| Formula | System | Method | Result |
|---|---|---|---|
| first transition state of the HF2⁻ (with NH4⁺) cleavage of the Si-Ge bond in SiH3-GeH3, a cluster model of SiGe, in water | 3 further explicit waters, etchant at 1 mol/L, its parts already together, associative path; at this point: Si-F forms and 2 H transfers | B3LYP-D4/C-PCM | length of the Si–Ge bond to the leaving group 2.453 Å; unsigned wavenumber of the imaginary mode 164 cm-1; forming Si–F bond distance 2.148 Å; angle between the forming bond and the leaving-group bond 179 ° |
| third transition state in the aqueous oxidation of the Si-Ge bond of Si(OH)3-Ge(SiH3)3 (a cluster model of SiGe) by HO2⁻ | 3 further explicit waters, etchant at 1 mol/L, multistep oxidation; at this point: Ge-O forms and O-O breaks | B3LYP-D4/C-PCM | length of the Si–Ge bond to the leaving group 4.853 Å; unsigned wavenumber of the imaginary mode 424 cm-1 |
| TS4 of Si-Ge bond breaking in SiH2(GeH3)-GeH3 (SiGe cluster model) by the HF2⁻ anion in water | 4 further explicit waters, etchant at 1 mol/L, associative path; at this point: H transfer | B3LYP-D4/C-PCM | length of the Si–Ge bond to the leaving group 4.668 Å; unsigned wavenumber of the imaginary mode 779 cm-1 |
| intermediate in the aqueous oxidation of the Si-Ge bond of SiH2(GeH3)-GeH3 (a cluster model of SiGe) by HO2⁻ | 4 further explicit waters, etchant at 1 mol/L, multistep oxidation; at this point: adduct | B3LYP-D4/C-PCM | length of the Si–Ge bond to the leaving group 2.409 Å; length of the new Si-O bond 1.878 Å; angle of the new bond relative to the bond to the leaving group 86 ° |
| fourth TS on the aqueous pathway for F⁻-induced Si–Ge bond cleavage in the SiH2(GeH3)–GeH3 cluster representing SiGe | 6 further explicit waters, etchant at 1 mol/L, associative path; at this point: H transfer | B3LYP-D4/C-PCM | length of the Si–Ge bond to the leaving group 4.295 Å; unsigned wavenumber of the imaginary mode 1283 cm-1 |